Cu (space group Fm-3m), C-Cl pair (interstitial C and Cl on Cu's site), 108-site supercell
functional: RPBE on rescaled r2SCAN geometries
remark: not checked against measurements; only an order of magnitude, with no vibrational entropy
log₁₀ K_pair at 100 °C (dilute-limit equilibrium ratio of pair concentration to the product of isolated-solute concentrations, all per host atom): 3.4
log₁₀ K_pair at 400 °C (dilute-limit equilibrium ratio of pair concentration to the product of isolated-solute concentrations, all per host atom): 2.3